First-principles data

gamma-ZrNiH₃, (021) slab
functional: PET-MAD, on structures that it relaxed and DFT didn't
remark: on (021), with the saddle 0.04 eV below the gas
E_a(H₂(g) dissociative adsorption, MLIP//MLIP): 0.00 eV

Ag2GeO3 (space group Pbcm)
functional: HSE06
theoretical lowest direct bandgap: 1.63 eV

LaZr3N5 (space group P2/m)
functional: r²SCAN
volume per atom: 15 Å3/atom

GdGe39SbTe8Se31 (space group P1)
functional: r²SCAN
remark: the magnetic order is undecided
largest atomic magnetic moment: 7.02 Bohr magnetons
magnetization: 0.04 T
lowest energy among non-FM spin configurations, referenced to FM: 0.0 meV per magnetic atom

Na3Dy4CuPd24O32 (space group Imm2)
functional: HSE06
remark: 4f levels left out
theoretical electronic band gap: 0.5 eV

triclinic La₁₆CuNi₇O₃₂ (space group P1̄)
functional: r2SCAN+U
remark: the magnetic order is undecided
largest atomic magnetic moment: 1.61 Bohr magnetons
magnetization: 0.02 T
lowest energy among non-FM spin configurations, referenced to FM: -81 meV per magnetic atom

Pt11Ge6 (space group C222), (021) surface
functional: r²SCAN
work function: 5.0 eV

FeAl7Ta16O48 (space group Cmmm)
functional: r²SCAN
largest atomic magnetic moment: 3.31 Bohr magnetons
magnetization: 0.01 T
lowest energy among non-FM spin configurations, referenced to FM: -33 meV per magnetic atom

tetragonal CsGe₆Nb₂₄Te₂₄ (space group P4/m)
functional: r2SCAN+rVV10
surface energy weighted by Wulff facet area fractions: 0.18 J/m2
percentage area of the main crystallographic form in the equilibrium habit: 69 %
flatness of the Wulff polyhedron: 1
elongation of the Wulff shape: 7.97
sphericity (Wulff construction): 0.61
E_f of a 5 nm nanoparticle: -0.548 eV per atom

calcite-type indium(III) borate
functional: DD-r2SCANH with spin-orbit coupling
theoretical electronic band gap: 6.3 eV
lab value: band gap 5.3 eV (calcite type, powder)

monoclinic CsAlTe₂ (space group C2/c)
functional: r2SCAN+rVV10
D_calc: 4.29 g/cm³
formation energy with respect to competing phases: -94 meV per atom
atomization energy per atom: 3.37 eV per atom

trigonal BiRh₂Te₃ (space group P3̄m1)
functional: r2SCAN+D4
shear modulus G: 28 GPa
modulus of elasticity: 73 GPa

cubic ScRu₂Ga (space group Fm3̄m), (110) slab
functional: r²SCAN
work function: 4.3 eV

Sr4PtBO3N (space group P4/nmm), (001) surface
functional: r2SCAN+rVV10
surface energy σ: 0.8 J/m2

cubic MgHfIr₂ (space group Fm3̄m)
functional: r²SCAN
volume per atom: 16 Å3/atom

ReAl2Si (space group P42nm)
functional: r2SCAN+rVV10
volume per atom: 17 Å3/atom